Task: estimate the HSE06@PBE result for SSeZn2 (space group P-4m2).
Answer: calculated band gap 2.8 eV